Simulation summary

vdW-DF2 run on SrBaO4 (C2/m) finished: hole effective mass m_h* harmonically averaged over directions = 3.254 mₑ
r²SCAN run on BeMg3S4 (P-43m, no. 215) (remark: doubtful) finished: hole effective mass m_h* harmonically averaged over directions = 0.755 mₑ
r2SCAN+rVV10 run on PtS6Sn2 (C2/m, no. 12) finished: hole effective mass m_h* harmonically averaged over directions = 0.890 mₑ, Voigt–Reuss–Hill shear modulus = 25.29 GPa, modulus of elasticity (Hill average) = 62.42 GPa, ν (Hill average) = 0.234
TASK run on Cl4Cs2O2Ru (I4/mmm, no. 139) finished: hole effective mass m_h* harmonically averaged over directions = 3.993 mₑ
LDA run on InN4Sc2Y (P4mm, no. 99) (remark: doubtful: the gap is so narrow that the bands may be inverted) finished: hole effective mass m_h* harmonically averaged over directions = 0.400 mₑ
PBEsol run on Hg2InAlBr4 (Cm) finished: hole effective mass m_h* harmonically averaged over directions = 0.228 mₑ, Voigt–Reuss–Hill shear modulus = 4.64 GPa, modulus of elasticity (Hill average) = 12.10 GPa, ν (Hill average) = 0.305, longitudinal sound speed in the polycrystalline material = 1.726 km/s
WC run on ordered Cs0.5Rb1.5Se (P-4m2, no. 115) finished: hole effective mass m_h* harmonically averaged over directions = 2.034 mₑ, Voigt–Reuss–Hill shear modulus = 6.42 GPa, modulus of elasticity (Hill average) = 16.80 GPa, elastic stiffness coefficient c11 = 22.97 GPa, elastic stiffness coefficient c12 = 11.90 GPa
AM05 run on Br4LiRu (I-4, no. 82) (remark: doubtful) finished: hole effective mass m_h* harmonically averaged over directions = 2.490 mₑ
PBEsol run on RbLiZnTe2 (P3m1) finished: hole effective mass m_h* harmonically averaged over directions = 0.373 mₑ, Voigt–Reuss–Hill shear modulus = 14.60 GPa, modulus of elasticity (Hill average) = 36.85 GPa, elastic stiffness coefficient c11 = 47.78 GPa, elastic stiffness coefficient c12 = 17.53 GPa
r²SCAN run on BeHg3S4 (P-43m, no. 215) finished: hole effective mass m_h* harmonically averaged over directions = 0.885 mₑ, maximum phonon frequency at Γ (simulation cell) = 464.4 1/cm
PBEsol run on HfO4Zn2 (C2/m, no. 12) finished: hole effective mass m_h* harmonically averaged over directions = 0.908 mₑ, Voigt–Reuss–Hill shear modulus = 45.01 GPa, modulus of elasticity (Hill average) = 119.3 GPa, ν (Hill average) = 0.325, longitudinal sound speed in the polycrystalline material = 4.991 km/s
r²SCAN run on Cs2MgPbS4 (I-42m, no. 121) finished: hole effective mass m_h* harmonically averaged over directions = 0.847 mₑ
r²SCAN run on AgAsNa2O4 (I-4, no. 82) finished: hole effective mass m_h* harmonically averaged over directions = 2.487 mₑ
PBEsol run on AuS2Sc (P3m1, no. 156) (remark: doubtful) finished: hole effective mass m_h* harmonically averaged over directions = 0.433 mₑ
PBEsol run on Ge5HfN8 (R-3m, no. 166) finished: hole effective mass m_h* harmonically averaged over directions = 0.393 mₑ, Voigt–Reuss–Hill shear modulus = 136.1 GPa, modulus of elasticity (Hill average) = 336.8 GPa, elastic stiffness coefficient c11 = 433.6 GPa, elastic stiffness coefficient c12 = 129.1 GPa
PBEsol run on CsRbH2I4 (I422) finished: hole effective mass m_h* harmonically averaged over directions = 0.823 mₑ, Voigt–Reuss–Hill shear modulus = 4.49 GPa, modulus of elasticity (Hill average) = 11.63 GPa, elastic stiffness coefficient c11 = 16.42 GPa, elastic stiffness coefficient c12 = 9.22 GPa